With transition-state theory on r2SCAN+rVV10, we obtain for the reaction RuO4 → RuO3* + O* at a full inhibitor layer of 2,2,6,6-tetramethyl-3,5-heptanedione (enol) (bound by Hthd → C11H19O2* + ½ H2; 1.7 per nm²) on bare (100) face of TiN (1.78 nm² supercell, gas pressure 10 Pa) (remark: not checked against measurements; from a constrained structure, not a true saddle; its electronic state is in doubt; no saddle was found; other bonds change too; with estimated vibrations) a log10 of the net rate per site in s⁻¹, ignoring competing reactions (150 °C) of 4.3, a log10 of the net rate per site in s⁻¹, ignoring competing reactions (250 °C) of 4.3 and a log10 of the net rate per site in s⁻¹, ignoring competing reactions (350 °C) of 4.2.
Calculations on the reaction Hf(NMe2)4 → HfC8H24N4(H)* (in which the surface's O-H bond parts, with what it took from the surface in brackets; Hf(NMe2)4 = tetrakis(dimethylamido)hafnium) at a full inhibitor layer of (3-aminopropyl)triethoxysilane (bound by APTES + H* → SiC7H18NO2* + C2H6O; 1.7 per nm²), less one molecule per cell, on amorphous HfO$_2$ surface with an OH density of 6.7 nm⁻² (supercell area of 1.19 nm²) with HSE06-D3(BJ)//r2SCAN+rVV10 (remark: not checked against measurements; from a constrained structure, not a true saddle; one patch of a glass that a learned potential made; the reference layer relaxed to a lower form) yield a transition-state energy (relative to the separated reactants) of -1.18 eV and an activation barrier (from the adsorbed state) of 0.34 eV.
Calculations on bis(ethylcyclopentadienyl)ruthenium adsorbed on a full inhibitor layer of (3-aminopropyl)triethoxysilane (bound by APTES + H* → SiC7H18NO2* + C2H6O; 0.7 per nm²) on methyl-terminated amorphous SiO$_2$ with residual OH (2.8 Si-CH$_3$ and 1.4 OH per nm²), a model of SiOCH (supercell area of 1.45 nm²) with transition-state theory on optB88-vdW//r2SCAN+rVV10 (remark: not checked against measurements; one patch of a glass that a learned potential made; the slab may have a lower form; with estimated vibrations) yield a Arrhenius activation energy of molecular desorption (250 °C) of 1.02 eV, a log10 of the rate constant of molecular desorption in s⁻¹ (150 °C) of 6.1, a log10 of the rate constant of molecular desorption in s⁻¹ (250 °C) of 8.4 and a log10 of the rate constant of molecular desorption in s⁻¹ (350 °C) of 10.0.
With optB88-vdW//r2SCAN+rVV10, we obtain for the reaction AlMe2(OiPr) → AlC4H10O* + CH3* (AlMe2(OiPr) = isopropoxodimethylaluminium) at a full inhibitor layer of aniline (bound by aniline → C6H6N* + ½ H2; 2.7 per nm²) on bare W(110) (1.48 nm² cell) (remark: not checked against measurements; the inhibitors move aside, over an unknown barrier) a reaction energy (from the separated reactants to the adsorbed products) of -0.30 eV.
Calculations on the reaction Hf(MeCp)2Me2 → C14H19Hf* + H* (by C-H scission; Hf(MeCp)2Me2 = dimethylbis(methylcyclopentadienyl)hafnium) at a full inhibitor layer of butanethiol (bound by BuSH → C4H9S* + ½ H2; 5.7 per nm²), less one molecule per cell, on bare Ru(0001) surface (1.57 nm² supercell, gas pressure 10 Pa) with transition-state theory on optB88-vdW//r2SCAN+rVV10 (remark: not checked against measurements; with estimated vibrations) yield a Arrhenius activation energy of the reaction from the adsorbed state (250 °C) of 1.75 eV, a log10 of the rate constant of the reaction from the adsorbed state in s⁻¹ (250 °C) of -5.6, a log10 of the reverse rate constant in s⁻¹ (250 °C) of 6.6 and a log10 of the reaction probability per collision (250 °C) of -16.0.